First-principles data

r2SCAN+U gives V(BF4)F in No. 15 an absolute value of eQV_zz/h at the boron nucleus of 0.048 MHz and a highest zero-field quadrupole resonance frequency of the B nuclei of 0.025 MHz.
r2SCAN+rVV10 gives Sr2MnAlSe5 in No. 36 an absolute value of eQV_zz/h at the aluminum nucleus of 4.85 MHz and a highest zero-field quadrupole resonance frequency of the Al nuclei of 1.39 MHz.
r2SCAN meta-GGA gives Cu2ZrSb2O4Se2 in No. 139 an absolute value of eQV_zz/h at the zirconium nucleus of 3.97 MHz, a highest zero-field quadrupole resonance frequency of the Zr nuclei of 1.19 MHz, a Vzz at the Sb nucleus of -7.49 ×10²¹ V/m², an EFG asymmetry parameter η at the Sb site of 0.00, an absolute value of eQV_zz/h at the antimony nucleus of 98.3 MHz and a highest zero-field quadrupole resonance frequency of the Sb nuclei of 29.5 MHz.
r2SCAN+rVV10 predicts that C32H36Al2Cl2CrN2S2 in P-1 has an absolute value of eQV_zz/h at the chlorine nucleus of 16.2 MHz and a highest zero-field quadrupole resonance frequency of the Cl nuclei of 8.16 MHz.
r2SCAN+rVV10 gives RbICl4 in No. 140 an absolute value of eQV_zz/h at the iodine nucleus of 3041 MHz, a highest zero-field quadrupole resonance frequency of the I nuclei of 912 MHz, a Vzz at the Cl nucleus of 23.4 ×10²¹ V/m², an EFG asymmetry parameter η at the Cl site of 0.02, an absolute value of eQV_zz/h at the chlorine nucleus of 46.3 MHz and a highest zero-field quadrupole resonance frequency of the Cl nuclei of 23.1 MHz.
r2SCAN meta-GGA predicts that VH2 in No. 139 has an absolute value of eQV_zz/h at the hydrogen nucleus of 0.0028 MHz and a highest zero-field quadrupole resonance frequency of the H nuclei of 0.0021 MHz.
r2SCAN meta-GGA gives ScHfB4 in No. 71 an absolute value of eQV_zz/h at the hafnium nucleus of 706 MHz, a highest zero-field quadrupole resonance frequency of the Hf nuclei of 150 MHz, a Vzz at the B nucleus of 0.30 ×10²¹ V/m², an EFG asymmetry parameter η at the B site of 0.01, an absolute value of eQV_zz/h at the boron nucleus of 0.294 MHz and a highest zero-field quadrupole resonance frequency of the B nuclei of 0.147 MHz.
r2SCAN meta-GGA gives ThRu3B2 in No. 191 an absolute value of eQV_zz/h at the ruthenium nucleus of 81.8 MHz, a highest zero-field quadrupole resonance frequency of the Ru nuclei of 24.3 MHz, a Vzz at the B nucleus of -0.15 ×10²¹ V/m², an EFG asymmetry parameter η at the B site of 0.00, an absolute value of eQV_zz/h at the boron nucleus of 0.150 MHz and a highest zero-field quadrupole resonance frequency of the B nuclei of 0.075 MHz.
r2SCAN+rVV10 gives Mg2Al2Se4S in No. 164 an absolute value of eQV_zz/h at the aluminum nucleus of 8.22 MHz, a highest zero-field quadrupole resonance frequency of the Al nuclei of 2.47 MHz, a Vzz at the S nucleus of -2.14 ×10²¹ V/m², an EFG asymmetry parameter η at the S site of 0.00, an absolute value of eQV_zz/h at the sulfur nucleus of 3.59 MHz and a highest zero-field quadrupole resonance frequency of the S nuclei of 1.80 MHz.
r2SCAN meta-GGA predicts that LaMgAu2Al2 in No. 164 has an absolute value of eQV_zz/h at the magnesium nucleus of 0.692 MHz, a highest zero-field quadrupole resonance frequency of the Mg nuclei of 0.208 MHz, a Vzz at the Al nucleus of 2.10 ×10²¹ V/m², an EFG asymmetry parameter η at the Al site of 0.00, an absolute value of eQV_zz/h at the aluminum nucleus of 7.45 MHz and a highest zero-field quadrupole resonance frequency of the Al nuclei of 2.23 MHz.
r2SCAN meta-GGA gives Pd3Bi2Sb2 in No. 12 an absolute value of eQV_zz/h at the antimony nucleus of 79.2 MHz and a highest zero-field quadrupole resonance frequency of the Sb nuclei of 23.3 MHz.
r2SCAN+U gives CsRbNpCl6 in P-31c an absolute value of eQV_zz/h at the rubidium nucleus of 11.5 MHz, a highest zero-field quadrupole resonance frequency of the Rb nuclei of 5.73 MHz, a Vzz at the Cl nucleus of 5.23 ×10²¹ V/m², an EFG asymmetry parameter η at the Cl site of 0.33, an absolute value of eQV_zz/h at the chlorine nucleus of 10.3 MHz and a highest zero-field quadrupole resonance frequency of the Cl nuclei of 5.26 MHz.
r2SCAN+rVV10 predicts that TiNb2Te6 in No. 12 has an absolute value of eQV_zz/h at the niobium nucleus of 54.5 MHz and a highest zero-field quadrupole resonance frequency of the Nb nuclei of 8.97 MHz.
r2SCAN meta-GGA gives Ca2Pd5Al2Sn in P4/mbm an absolute value of eQV_zz/h at the aluminum nucleus of 4.39 MHz, a highest zero-field quadrupole resonance frequency of the Al nuclei of 1.31 MHz, a Vzz at the Sn nucleus of 7.70 ×10²¹ V/m² and an EFG asymmetry parameter η at the Sn site of 0.00.
r2SCAN+U predicts that manganotapiolite (MnTa2O6) has an absolute value of eQV_zz/h at the tantalum nucleus of 678 MHz and a highest zero-field quadrupole resonance frequency of the Ta nuclei of 143 MHz.
r2SCAN meta-GGA predicts that ZrZn2In in P4/mmm has an absolute value of eQV_zz/h at the zinc nucleus of 15.2 MHz, a highest zero-field quadrupole resonance frequency of the Zn nuclei of 4.54 MHz, a Vzz at the In nucleus of 15.2 ×10²¹ V/m², an EFG asymmetry parameter η at the In site of 0.00, an absolute value of eQV_zz/h at the indium nucleus of 283 MHz and a highest zero-field quadrupole resonance frequency of the In nuclei of 47.2 MHz.
r2SCAN meta-GGA gives Mg2NiAg in No. 123 an absolute value of eQV_zz/h at the nickel nucleus of 3.67 MHz and a highest zero-field quadrupole resonance frequency of the Ni nuclei of 1.84 MHz.
r2SCAN meta-GGA predicts that HfPtGa2 in No. 63 has an absolute value of eQV_zz/h at the gallium nucleus of 10.8 MHz and a highest zero-field quadrupole resonance frequency of the Ga nuclei of 5.54 MHz.
r2SCAN meta-GGA gives ScCoH3 in Cmcm an absolute value of eQV_zz/h at the cobalt nucleus of 22.9 MHz and a highest zero-field quadrupole resonance frequency of the Co nuclei of 4.73 MHz.
r2SCAN meta-GGA predicts that Sc2GeN in No. 166 has an absolute value of eQV_zz/h at the germanium nucleus of 114 MHz, a highest zero-field quadrupole resonance frequency of the Ge nuclei of 19.1 MHz, a Vzz at the N nucleus of 0.08 ×10²¹ V/m², an EFG asymmetry parameter η at the N site of 0.00, an absolute value of eQV_zz/h at the nitrogen nucleus of 0.040 MHz and a highest zero-field quadrupole resonance frequency of the N nuclei of 0.030 MHz.
r2SCAN meta-GGA predicts that Cu2MgSiSe4 in No. 31 has an absolute value of eQV_zz/h at the magnesium nucleus of 2.09 MHz, a highest zero-field quadrupole resonance frequency of the Mg nuclei of 0.627 MHz, a Vzz at the Si nucleus of 0.26 ×10²¹ V/m² and an EFG asymmetry parameter η at the Si site of 0.76.
r2SCAN+U predicts that Sr3LaMn2Ti2O12 in R-3m has an absolute value of eQV_zz/h at the manganese nucleus of 24.6 MHz, a highest zero-field quadrupole resonance frequency of the Mn nuclei of 7.33 MHz, a Vzz at the Ti nucleus of -1.67 ×10²¹ V/m², an EFG asymmetry parameter η at the Ti site of 0.31, an absolute value of eQV_zz/h at the titanium nucleus of 9.95 MHz and a highest zero-field quadrupole resonance frequency of the Ti nuclei of 2.11 MHz.
r2SCAN+rVV10 predicts that terlinguaite (Hg2OCl) has an absolute value of eQV_zz/h at the chlorine nucleus of 24.5 MHz and a highest zero-field quadrupole resonance frequency of the Cl nuclei of 12.6 MHz.
r2SCAN+rVV10 predicts that KScSnBr6 in P-31c has an absolute value of eQV_zz/h at the scandium nucleus of 0.844 MHz, a highest zero-field quadrupole resonance frequency of the Sc nuclei of 0.181 MHz, a Vzz at the Sn nucleus of 1.40 ×10²¹ V/m², an EFG asymmetry parameter η at the Sn site of 0.00, a Vzz at the Br nucleus of -13.5 ×10²¹ V/m² and an EFG asymmetry parameter η at the Br site of 0.36.
r2SCAN meta-GGA gives BaPdAgIn in R3m an absolute value of eQV_zz/h at the indium nucleus of 349 MHz and a highest zero-field quadrupole resonance frequency of the In nuclei of 58.1 MHz.
r2SCAN meta-GGA predicts that ScPd14Ga in No. 123 has an absolute value of eQV_zz/h at the gallium nucleus of 4.01 MHz and a highest zero-field quadrupole resonance frequency of the Ga nuclei of 2.01 MHz.
r2SCAN meta-GGA gives CaAu2(SO4)4 in No. 12 an absolute value of eQV_zz/h at the sulfur nucleus of 7.64 MHz and a highest zero-field quadrupole resonance frequency of the S nuclei of 4.19 MHz.
r2SCAN meta-GGA gives VNi4Ge in No. 12 an absolute value of eQV_zz/h at the germanium nucleus of 27.7 MHz and a highest zero-field quadrupole resonance frequency of the Ge nuclei of 4.62 MHz.
r2SCAN meta-GGA predicts that Sr2Cu2AsP in No. 187 has an absolute value of eQV_zz/h at the arsenic nucleus of 16.8 MHz, a highest zero-field quadrupole resonance frequency of the As nuclei of 8.41 MHz, a Vzz at the P nucleus of -2.40 ×10²¹ V/m² and an EFG asymmetry parameter η at the P site of 0.00.
r2SCAN meta-GGA gives Tl3MnSb2S6 in P-1 an absolute value of eQV_zz/h at the antimony nucleus of 180 MHz and a highest zero-field quadrupole resonance frequency of the Sb nuclei of 54.0 MHz.
r2SCAN meta-GGA gives Y3RuGa in No. 69 an absolute value of eQV_zz/h at the gallium nucleus of 15.1 MHz and a highest zero-field quadrupole resonance frequency of the Ga nuclei of 8.44 MHz.
r2SCAN+U predicts that SrInPuCl6 in No. 163 has an absolute value of eQV_zz/h at the indium nucleus of 12.4 MHz, a highest zero-field quadrupole resonance frequency of the In nuclei of 2.02 MHz, a Vzz at the Cl nucleus of -3.78 ×10²¹ V/m², an EFG asymmetry parameter η at the Cl site of 0.85, an absolute value of eQV_zz/h at the chlorine nucleus of 7.47 MHz and a highest zero-field quadrupole resonance frequency of the Cl nuclei of 4.16 MHz.